DFT results

band alignment in G0W0 (on r2SCAN's bands) gives a (001)-oriented surface of Zr3TiO8 (zirconium titanium oxide) in I-42m a G₀W₀ ionization energy (IE) of the lowest-energy facet of 8.94 eV and a G0W0 electron affinity of the most stable surface of 3.42 eV.
G0W0@r2SCAN, with the vacuum from r2SCAN predicts that a (1-10)-oriented surface of Zr3SnO8 (zirconium tin oxide) in P1 (remark: from the mean of two faces 0.5 eV apart; about 1.2 eV more on a face of like energy) has a G₀W₀ ionization energy (IE) of the lowest-energy facet of 7.48 eV and a G0W0 electron affinity of the most stable surface of 1.98 eV.
band alignment in G0W0 (on r2SCAN's bands) predicts that a (110)-oriented surface of Cd2ZnS3 (cadmium zinc sulfide) in Cmc21 has a G₀W₀ ionization energy (IE) of the lowest-energy facet of 7.23 eV and an electron affinity from one-shot GW of 4.48 eV.
band alignment in G0W0 (on r2SCAN's bands) gives a (110)-oriented surface of Y3GaO6 (yttrium gallium oxide) in Cmc21 a G₀W₀ ionization energy (IE) of the lowest-energy facet of 6.89 eV and a G0W0 electron affinity of the most stable surface of 0.86 eV.